{"formula": "P21/c monoclinic phase of HfO2 with Mg dopants at 3.12% of cation sites and charge-neutralizing O vacancies at 1.56% of sites", "case": "polar-phase (001) in-plane lattice, ε∥ = -3%, this phase in its lowest-energy epitaxial orientation, single quasirandom Hf31MgO63 supercell", "xc": "r2SCAN+rVV10", "average dynamical charge of Mg, Born (transverse) [e]": 2.26, "average dynamical charge of Hf, Born (transverse) [e]": 5.12, "average dynamical charge of O, Born (transverse) [e]": -2.55}